triclinic TlFe<sub>2</sub>AuBr<sub>8</sub> in P-1; hybrid DFT (HSE06); maximum absolute local magnetic moment on Fe (atomic-sphere integration): 3.91 μB; maximum absolute local magnetic moment on Br (atomic-sphere integration): 0.15 μB
monoclinic InCrF<sub>4</sub> in C2/c; hybrid DFT (HSE06); maximum absolute local magnetic moment on Cr (atomic-sphere integration): 2.41 μB
monoclinic KCrUO<sub>6</sub> in P2<sub>1</sub>/c; hybrid DFT (HSE06); maximum absolute local magnetic moment on Cr (atomic-sphere integration): 0.81 μB; maximum absolute local magnetic moment on O (atomic-sphere integration): 0.12 μB